RPBE-D3//r²SCAN+rVV10 predicts that atomic H adsorbed on α-cristobalite SiO2(101) with 4.9 Si-CH3 per nm² (coverage 0.61 per nm², reacted: CH4 (with CH3 from the surface, unbound)) (remark: not checked against measurements; other products may be lower) has a reactive adsorption energy from the gas (negative if exothermic) of -0.77 eV.

rev-vdW-DF2//r²SCAN+rVV10 predicts that SiH<sub>2</sub>I<sub>2</sub>/Si(100)-(2×1)-F (one F bonded to each dimer atom) (coverage 0.85 per nm², reacted: split into SiH2FI (with F from the surface, unbound) and I (on Si), 1 I-Si bond opened) (remark: not checked against measurements; other products may be lower) has a reactive adsorption energy from the gas (negative if exothermic) of -0.78 eV.

RPBE-D3//r²SCAN+rVV10 predicts that SiH3(NiPr2) adsorbed on bare monoclinic HfO2(-111) (coverage 0.76 per nm², reacted: split into SiC6H16N (on O) and H (on Hf), 1 Si-H bond opened) (remark: not checked against measurements; other products may be lower) has a reactive adsorption energy from the gas (negative if exothermic) of -1.46 eV.